DFT results

Al(CH3)3 on the (10-15) surface of ruthenium precovered with 5.9 aluminum atoms per nm² (1.35 nm² surface supercell) was studied in rev-vdW-DF2 (remark: this method missed its lab check on clean surfaces; an adsorbed state may be short-lived; it may split as it lands), where its energy of adsorption (negative = exothermic) equals -1.91 eV. Within HSE06 ΔSCF on r2SCAN+rVV10 geometries, a Mg atom (bonded to 6 C, and to 2 O of the surface) of intact adsorbed MgCp2 on SiO2 (amorphous, 4.1 surface OH per nm²) (θ = 0.69 nm⁻²) (remark: not checked against measurements; one small patch, and a learned potential made the glass; the surface is metastable, as it has a lower form; partly dissociated, with a bond stretched by over 18%) is found to have a Mg 2p3/2 binding-energy shift from the gas-phase MgCp2 reference (Mg bonded to 10 C) of -0.35 eV.